We ran HSE06 on the (110) surface plane of monoclinic MoSrSiO5 (#15) (outermost layer SiO, subsurface O, from the bulk band edges) and found that its electron affinity is 5.18 eV.

We ran r2SCAN with HSE06 band edges on a gallium self-interstitial (Ga_{i}) in monoclinic ordered Sc0.125Ga0.875N (#8) (remark: further charges may be stable) and found that its emission width at 300 K (hole capture at charge +1) is 0.58 eV.

When a tin monovacancy (VSn) in orthorhombic Sn2MgO5 (#63) is calculated with HSE06, the transition level above valence band (+1/0) is 1.37 eV, the transition level below conduction band (+1/0) is 2.23 eV, the transition level above valence band (0/-1) is 2.31 eV, the transition level below conduction band (0/-1) is 1.29 eV, the transition level above valence band (-1/-2) is 2.59 eV and the transition level below conduction band (-1/-2) is 1.01 eV.

We ran r2SCAN on the (101) surface plane of tetragonal TiErSi (#129) (outermost layer Ti, subsurface 2 Si) and found that its work function is 3.60 eV.